Si2H6(ads) → SiH3SiH2(ads) + H(ads) on Si-terminated NbSi2(10-12), N(CH3)2-precovered at 3.9 nm⁻² (slab cell with a surface area of 1.53 nm²) was studied in r2SCAN+rVV10//rev-vdW-DF2 (remark: the same calculation in rev-vdW-DF2 missed its lab check on clean surfaces' barriers; the surface itself rearranges; the layer rearranges into a higher form than its reference, and a lower one may exist; an adsorbed state may be short-lived), where its reverse activation barrier from the separately adsorbed products equals 1.23 eV.

SiH4(ads) → SiH3(ads) + H(ads) on MoSi2(112) (tetragonal, Si termination, F precoverage 16.9 nm⁻²) (slab cell with a surface area of 1.24 nm²) was studied in RPBE//rev-vdW-DF2 (remark: the surface itself rearranges; the layer rearranges into a higher form than its reference, and a lower one may exist; the layer has a lower arrangement that the search missed; may include a further rebuilding of the surface), where its reverse activation barrier from the separately adsorbed products equals 1.32 eV.

decomposition of adsorbed Mo(PF3)6 to adsorbed Mo(PF3)5 and adsorbed PF3 on Mo(110) with 3.4 preadsorbed I atoms per nm² (slab cell with a surface area of 1.75 nm²) was studied in r2SCAN+rVV10//rev-vdW-DF2 (remark: the same calculation in rev-vdW-DF2 missed its lab check on clean surfaces' barriers; an adsorbed state may be short-lived; the barrier may be too high, as the path starts above the reactants' lowest state; only an estimate, as no saddle converged), where its reverse activation barrier from the separately adsorbed products equals 4.58 eV.

Within r2SCAN+rVV10//rev-vdW-DF2, the reaction SiH3Cl* → SiH3* + Cl* on Si-terminated MnP-type RhSi(011) (axes b < a < c) precovered with 4.4 CH2CHCH2 per nm² (slab cell with a surface area of 1.58 nm²) (remark: the same calculation in rev-vdW-DF2 missed its lab check on clean surfaces' barriers; the layer rearranges into a higher form than its reference, and a lower one may exist; the path may rise further; only an estimate, as no saddle converged) is found to have a reverse activation barrier from the separately adsorbed products of 1.84 eV and a transition-state level on the energy profile, with the gas-phase reactant as zero of 0.95 eV.

Within r2SCAN+rVV10//rev-vdW-DF2, the dissociation of adsorbed SiH3 into adsorbed SiH2 and adsorbed H on the Si-terminated (011) surface of IrSi (b < a < c setting) precovered with 15.3 Si per nm² (slab cell with a surface area of 1.57 nm²) (remark: the same calculation in rev-vdW-DF2 missed its lab check on clean surfaces' barriers; the surface itself rearranges; the layer is metastable) is found to have a reverse activation barrier from the separately adsorbed products of 1.63 eV.

decomposition of SiH2Cl2* to SiH2Cl* + Cl* on Ru/Si-terminated RuSi(110) in the CsCl structure type, preloaded with 7.2 Cl/nm² (slab cell with a surface area of 0.97 nm²) was studied in rev-vdW-DF2 (remark: this method missed its lab check on clean surfaces' barriers; the saddle has no imaginary mode on a rigid slab; the surface itself rearranges; the layer rearranges into a higher form than its reference, and a lower one may exist; the saddle is mainly another motion than the bond's breaking), where its reverse activation barrier from the separately adsorbed products equals 0.57 eV, its transition-state level on the energy profile, with the gas-phase reactant as zero equals 0.17 eV and its ΔΔE_TS (covered − clean, each vs. gas phase) equals 0.93 eV.

Within optB88-vdW//rev-vdW-DF2, the reaction HCOOH* + F* → HCOO* + HF* on Ir(211) precovered with 12.8 F per nm² (1.09 nm² cell) (remark: the same calculation in rev-vdW-DF2 missed its lab check on clean surfaces' barriers; the layer rearranges into a higher form than its reference, and a lower one may exist; an adsorbed state may be short-lived) is found to have a reverse activation barrier from the separately adsorbed products of 0.77 eV.

Within optB88-vdW//rev-vdW-DF2, H loss from SiH3Cl* to form SiH2Cl* and H* on the Si-terminated (111) facet of C54-type TiSi2 already bearing 5.9 I adatoms per nm² (slab cell with a surface area of 1.36 nm²) (remark: the same calculation in rev-vdW-DF2 missed its lab check on clean surfaces' barriers; the surface itself rearranges; the layer has a lower arrangement that the search missed; the saddle has no imaginary mode on a rigid slab; the layer rearranges into a higher form than its reference, and a lower one may exist) is found to have a reverse activation barrier from the separately adsorbed products of 0.50 eV.